Computed values

r2SCAN meta-GGA gives substitutional In on Si site 1 of plane 3, with 4 Si nearest neighbors, in sample 3 of an amorphous Ti0.50Si0.50 contact to Si a volume change on adding the dopant of 9.13 Å³, a residual energy E_res after removing the dopant of 0.00073 eV and a magnitude of the residual volume change after removing the dopant of 0.021 Å³.
r2SCAN (our DFT code, unrelaxed) predicts that P_Si at the a-Ni0.50(Si,Ge)0.50/Si0.5Ge0.5 contact (sample 4, plane 2, site 4, neighbors: 1 Ni, 2 Ge, 2 Si) has a segregation energy E_seg from the bulk of -0.871 eV and a change in electron Schottky barrier height of -0.242 eV.
PET-MAD (a learned potential) gives As migration along Si³⁺-O-Si⁴⁺ at a thick rough Si(001)/SiO2 interface under +4.0% strain (model E, across site 7, Si-O-Si angle 129°) a formation energy with respect to the atom in crystalline silicon of 2.94 eV and an activation barrier Ea for the diffusion jump of 1.16 eV.
HSE06 + SOC gives substitutional In on Si site 1 (3 Ge and 1 Si neighbors) in layer 3 of the a-Ti0.50(Si,Ge)0.50/Si0.5Ge0.5 interface (sample 4) a segregation energy E_seg from the bulk of -0.847 eV and a change in electron Schottky barrier height of 0.260 eV.
LDA (SIESTA, on a learned potential's structure, single-ζ) gives the O-doped Ru (10-11) GB (4× cell, interstitial positions 2 and 3 plus the small-volume substitutional position) a specific resistance γR of 0.6114 fΩ m².
kinetic Monte Carlo on BEEF-vdW (VASP) predicts that O on W(110) exposed to 100 L O2 at 300 K has an oxygen surface coverage of 1 ML.
r2SCAN (VASP, relaxed) predicts that tin incorporated interstitially in an amorphous Ti0.50Si0.50 film contacting Si (site 1 of sample 23, with 4 titanium and 5 silicon neighbors) has a segregation energy E_seg from the bulk of -0.309 eV, a change in electron Schottky barrier height of -0.251 eV and a volume change on adding the dopant of 18.0 Å³.
kinetic Monte Carlo on r2SCAN (VASP) gives O on Rh(111) exposed to 1000 L O2 at 250 K an oxygen surface coverage of 0.49 ML.
PET-MAD (a learned potential) predicts that the C diffusion hop along (NH)_O–Si⁴⁺–O in Si(001)/SiO2 interface model A (around site 25, ∠Si–O–Si = 148° and 114°) has a reaction energy ΔE for the diffusion step of 1.81 eV and an activation barrier Ea for the diffusion jump of 4.24 eV.
PET-MAD (a learned potential) gives N hopping along Ge(for Si⁰)-Ge(for Si¹⁺)-SiH2(for O) at a Si(111)/SiO2 interface, model A (entry 19: Si-Si 2.30 Å, Si-O-Si 135°) a formation energy with respect to the atom in crystalline silicon of -0.428 eV and an activation barrier Ea for the diffusion jump of 1.61 eV.
PET-MAD (a learned potential, unrelaxed) predicts that the B_Si defect at film site 5 of Si/a-Ti0.50Si0.50 interface sample 1 (coordination environment: 5 Ti, 3 Si) has a segregation energy E_seg from the bulk of -0.248 eV.
LDA (VASP, on a learned potential's structure) gives a Σ13(134) grain boundary in Cu with S in hole 1 and O in hole 2 and O for its tight atom a GB segregation energy E_seg per defect of -1.21 eV and a grain boundary energy (GBE) of -0.787 J/m².
PET-MAD (a learned potential) gives the Σ3(111) grain boundary of iridium with solute P in interstice 1 a GB segregation energy E_seg per defect of -0.509 eV, a grain boundary energy (GBE) of -1.21 J/m² and a GB excess volume of 1.60 Å.
PET-MAD (a learned potential) gives a (10-13) grain boundary in Ru with vacancies at both the loose site and the tight site in a 2-fold supercell a GB segregation energy E_seg per defect of 0.183 eV, a grain boundary energy (GBE) of 2.38 J/m² and a GB excess volume of 0.589 Å.
PET-MAD (a learned potential) predicts that atomic oxygen on a Be monolayer on Co/Be(0001) at a strain of +4% has an E_ads(O) at 1/4 ML of -5.36 eV, an oxygen adsorption energy for the coverage step from 1/4 to 1/2 ML of -5.35 eV, an E_ads(O) from 1/2 to 1 ML of -3.98 eV and a perpendicular stretch frequency ν⊥ of O adatoms at 1/4 ML of 492 cm^-1.
r2SCAN (our DFT code, on a learned potential's structure, mesh ang: 32) gives the Ru (10-13) GB + C interstitial (site #1) a GB segregation energy E_seg per defect of -1.11 eV.
r2SCAN (VASP, relaxed, k points: 4) predicts that substitutional Ga on Si site 1 of plane 3, with 4 Si nearest neighbors, in sample 11 of an amorphous Ti0.50Si0.50 contact to Si has a segregation energy E_seg from the bulk of -0.649 eV, a change in electron Schottky barrier height of 0.192 eV and a volume change on adding the dopant of 0.226 Å³.
r2SCAN (VASP, relaxed) predicts that an amorphous Ti0.50(Si,Ge)0.50 contact on Si0.5Ge0.5 (sample 2) with B at interstitial site 1 of the film (neighbours: 2 Ti, 1 Ge) has a segregation energy E_seg from the bulk of 0.245 eV, a change in electron Schottky barrier height of 0.147 eV and a volume change on adding the dopant of 7.97 Å³.
PET-MAD (a learned potential) gives Rh Σ5(210) GB + P_i (site 1) + P_i (site 2) a GB segregation energy E_seg per defect of -1.77 eV, a grain boundary energy (GBE) of -2.14 J/m² and a GB excess volume of 1.88 Å.
r2SCAN (VASP, relaxed) gives S for Si in plane 1 (site 5, with 6 Ti and 2 Si as neighbours) at a contact of amorphous Ti0.50Si0.50 on Si, wide sample 8 a segregation energy E_seg from the bulk of -2.35 eV, a change in electron Schottky barrier height of 0.00375 eV and a volume change on adding the dopant of 7.99 Å³.
PET-MAD (a learned potential) predicts that oxygen on a monolayer of Ti on W on Ti(0001) has an E_ads(O) at 1/4 ML of -6.95 eV, an oxygen adsorption energy for the coverage step from 1/4 to 1/2 ML of -6.56 eV, an E_ads(O) from 1/2 to 1 ML of -6.40 eV and a perpendicular stretch frequency ν⊥ of O adatoms at 1/4 ML of 476 cm^-1.
HSE06 hybrid DFT predicts that As migration along the Ge–NH–Si⁴⁺ path at the Si(111)/SiO2 interface under -2.5% strain (Ge replacing Si³⁺, NH replacing O, model A, across 33, Si–O–Si angle 149°) has a formation energy with respect to the atom in crystalline silicon of 2.66 eV and a reaction energy ΔE for the diffusion step of 1.05 eV.
r2SCAN (VASP, relaxed) gives Sb_Si at the a-Ni0.50(Si,Ge)0.50/Si0.5Ge0.5 contact (sample 4, plane 2, site 4, neighbors: 1 Ni, 2 Ge, 2 Si) a segregation energy E_seg from the bulk of -0.98 eV, a change in electron Schottky barrier height of -0.205 eV and a volume change on adding the dopant of 11.0 Å³.
PET-MAD (a learned potential) predicts that a 3× W Σ5(310) grain-boundary supercell with C inserted interstitially at site 3 has a GB segregation energy E_seg per defect of -2.77 eV and a GB excess volume of 0.367 Å.
PET-MAD (a learned potential) gives the O–As–O migration pathway of sodium around site 16 in As-doped amorphous SiO2 (As in place of Si⁴⁺, model D, Si–O–Si angles of 115° and 123°) a formation energy with respect to the atom in crystalline silicon of -4.77 eV and a reaction energy ΔE for the diffusion step of 0.173 eV.
r2SCAN (PySCF) gives the insertion of AlH into the H3Si–AsH2 bond a binding energy of the pre-reaction complex of 37.14 kJ/mol, a ΔE‡_ins of 9.57 kJ/mol and a ΔE_rxn of -168.70 kJ/mol.
r2SCAN meta-GGA predicts that a Σ = 7 (123) CSL boundary in molybdenum (cell multiplied by 2) with S inserted at interstitial position 1 and O in place of the tightly packed Mo atom has a GB segregation energy E_seg per defect of -2.21 eV, a grain boundary energy (GBE) of 0.116 J/m², a GB excess volume of 0.767 Å and a specific resistance γR of 1.016 fΩ m².
LDA (Quantum ESPRESSO, on a learned potential's structure) predicts that the Ru(10-13) GB with S_i at site 1 and S_Ru at the large-volume site has a GB segregation energy E_seg per defect of -1.47 eV and a grain boundary energy (GBE) of -1.27 J/m².
PET-MAD (a learned potential) predicts that Si hopping along Si⁴⁺-O-Si⁴⁺ in amorphous SiO2 with an oxygen vacancy (across 47: Si-O-Si 167°) has a formation energy with respect to the atom in crystalline silicon of 3.68 eV and a reaction energy ΔE for the diffusion step of -0.255 eV.
r2SCAN meta-GGA gives substitutional As on Si site 1 of plane 2, with 4 Si nearest neighbors, in sample 3 of an amorphous Ni0.50Si0.50 contact to Si a volume change on adding the dopant of 2.15 Å³, a residual energy E_res after removing the dopant of 0.00084 eV and a magnitude of the residual volume change after removing the dopant of 0.14 Å³.
MP2 (PySCF) predicts that the insertion of AlCl into the F3Si–NH2 bond has a binding energy of the pre-reaction complex of 14.13 kJ/mol, a ΔE‡_ins of 81.08 kJ/mol and a ΔE_rxn of -73.86 kJ/mol.
HSE06 (CP2K, on a learned potential's structure) gives O hopping along Si²⁺-O-Si³⁺ at a Si(111)/SiO2 interface, model A (across 12: Si-O-Si 135°) a reaction energy ΔE for the diffusion step of -0.00175 eV and an activation barrier Ea for the diffusion jump of 1.11 eV.